DFT results

Ta5WCN5 (space group Pm), neutral tantalum vacancy defect (site 5 of 5), 24-atom supercell, referenced to the pure elements
functional: r²SCAN+SOC
remark: doubtful: it includes the strain energy of another functional's geometry
defect formation energy: 3.83 eV

Ca2AuAg (space group Fm-3m), neutral gold vacancy defect, 32-atom supercell, referenced to the pure elements
functional: vdW-DF-cx
remark: doubtful: it includes the strain energy of another functional's geometry
defect formation energy: 1.80 eV

GaAl3N3Sb, neutral antimony vacancy defect in a sheet, 32-atom supercell, referenced to the pure elements
functional: DFT-LDA
remark: doubtful: it includes the strain energy of another functional's geometry
defect formation energy: 0.45 eV

TaSiC2 (space group P-4m2), neutral silicon vacancy defect, 32-atom supercell, referenced to the pure elements
functional: rev-vdW-DF2
remark: doubtful: it includes the strain energy of another functional's geometry
defect formation energy: 5.12 eV

In12GaSn3 (space group P4/mmm), neutral In vacancy (site 1 of 5), 32-atom cell, from the pure elements
functional: r²SCAN+SOC
remark: doubtful: it includes the strain energy of another functional's geometry
defect formation energy: 0.08 eV

La3InO3 (space group C2/m), neutral carbon at an interstitial site, 28-atom supercell, referenced to the pure elements
functional: BEEF-vdW
remark: doubtful: it includes the strain energy of another functional's geometry
defect formation energy: 1.55 eV

Pt3In (space group C2/m), neutral Pt vacancy (site 3 of 3), 32-atom cell, Pt-rich
functional: r²SCAN+SOC
remark: doubtful: it includes the strain energy of another functional's geometry
defect formation energy: 0.77 eV

C3N (space group Cmmm), neutral nitrogen vacancy defect, C-rich case, periodic cell with 32 atoms
functional: DFT-LDA
remark: doubtful: it includes the strain energy of another functional's geometry
defect formation energy: 5.34 eV

YIr4Ge6 (space group I-42m), neutral Y interstitial, 33-atom cell, from the pure elements
functional: PET-OMat-S (machine-learned potential)
defect formation energy: 0.40 eV

Mg10LaPd2 (space group P-1), neutral magnesium vacancy defect (8-fold site), 26-atom supercell, referenced to the pure elements
functional: mBEEF
remark: doubtful: it includes the strain energy of another functional's geometry
defect formation energy: 0.71 eV

La6Al2O (space group Fm-3m), neutral Al-on-La antisite, 36-atom cell, from the pure elements
functional: DFT (PBEsol)
remark: doubtful
defect formation energy: 0.38 eV

ZrTi2N3 (space group P-3m1), neutral zirconium vacancy defect, 48-atom supercell, referenced to the pure elements
functional: SOGGA11
remark: doubtful: it includes the strain energy of another functional's geometry
defect formation energy: 3.50 eV

YZrZn4 (space group F-43m), neutral Y vacancy, 24-atom cell, from the pure elements
functional: r²SCAN+SOC
defect formation energy: 1.84 eV

Sc10As3Se3 (space group P31m), neutral scandium vacancy defect (5-fold site), 48-atom supercell, referenced to the pure elements
functional: r2SCAN meta-GGA
defect formation energy: 1.25 eV

TiRuGe (space group Pnma), neutral germanium antisite on the titanium site, 24-atom supercell, referenced to the pure elements
functional: PET-MAD-S 1.6 (machine-learned potential)
defect formation energy: 2.45 eV

ordered Cd0.25Hg0.75S0.5Te0.5 (space group Amm2), neutral sulfur antisite on the mercury site (site 2 of 2), 32-atom supercell, referenced to the pure elements
functional: DFT-LDA
remark: doubtful: it includes the strain energy of another functional's geometry
defect formation energy: 1.65 eV

Sr3Cu2Zn2As4 (space group P-3m1), neutral Cu-on-As antisite (3-fold site), 33-atom cell, from the pure elements
functional: DFT (PBEsol)
defect formation energy: 3.34 eV

Y2PtGa8 (space group P4/mmm), neutral gallium vacancy defect (site 3 of 3), 33-atom supercell, referenced to the pure elements
functional: r2SCAN meta-GGA
remark: doubtful
defect formation energy: 0.59 eV

PtPd2Te6 (space group P-3m1), neutral C interstitial, 36-atom cell, from the pure elements
functional: HSE06 hybrid DFT
remark: doubtful: it includes the strain energy of another functional's geometry
defect formation energy: 4.32 eV

Y2AgGa9 (space group P4/mmm), neutral hydrogen at an interstitial site, 24-atom supercell, referenced to the pure elements
functional: MACE-MPA-0 (machine-learned potential)
defect formation energy: -0.02 eV

PtAgF6 (space group R-3), neutral platinum vacancy defect, 32-atom supercell, referenced to the pure elements
functional: r2SCAN meta-GGA
defect formation energy: 6.39 eV

ScPt6Al (space group P4/mmm), neutral boron at an interstitial site, 32-atom supercell, referenced to the pure elements
functional: optB88-vdW
remark: doubtful: it includes the strain energy of another functional's geometry
defect formation energy: 0.33 eV

Hf5Se4 (space group I4/m), neutral selenium vacancy defect, Hf-rich case, periodic cell with 27 atoms
functional: PET-OMAD-S (machine-learned potential)
defect formation energy: 1.64 eV

VMoMnFeAl (space group R3m), neutral manganese vacancy defect, 35-atom supercell, referenced to the pure elements
functional: HSE06 hybrid DFT
remark: doubtful: it includes the strain energy of another functional's geometry
defect formation energy: 0.75 eV

Cs3AuO (space group P63/mmc), neutral oxygen vacancy defect, 30-atom supercell, referenced to the pure elements
functional: DFT (PBEsol)
defect formation energy: 3.45 eV

RuNi2Al3 (space group P-3m1), neutral aluminum antisite on the ruthenium site, 36-atom supercell, referenced to the pure elements
functional: optB88-vdW
remark: doubtful: it includes the strain energy of another functional's geometry
defect formation energy: 1.44 eV

PdAgTl2Cl6 (space group Fm-3m), neutral thallium vacancy defect, 40-atom supercell, referenced to the pure elements
functional: r²SCAN+SOC
remark: doubtful: it includes the strain energy of another functional's geometry
defect formation energy: 1.93 eV

Ba2In2O5 (space group C2/c), neutral barium vacancy defect (site 2 of 2), 36-atom supercell, referenced to the pure elements
functional: DFT (PBEsol)
defect formation energy: 8.49 eV

Hf4ZnC2Sb (space group P-6m2), neutral hafnium vacancy defect (site 2 of 2), 32-atom supercell, referenced to the pure elements
functional: DFT (PBEsol)
defect formation energy: 4.83 eV

Pt3Ni3Ge4 (space group Amm2), neutral germanium vacancy defect (next to 4 Ni and 4 Pt), 30-atom supercell, referenced to the pure elements
functional: r2SCAN meta-GGA
defect formation energy: 1.63 eV

In5Al3PSb7 (space group Pm), neutral In vacancy (site 4 of 5), 32-atom cell, from the pure elements
functional: r2SCAN meta-GGA
remark: doubtful
defect formation energy: 2.94 eV

TaRu6Al5 (space group Cmmm), neutral ruthenium vacancy defect (next to 7 Al, 6 Ru and 1 Ta), 36-atom supercell, referenced to the pure elements
functional: r²SCAN+SOC
remark: doubtful: it includes the strain energy of another functional's geometry
defect formation energy: 2.11 eV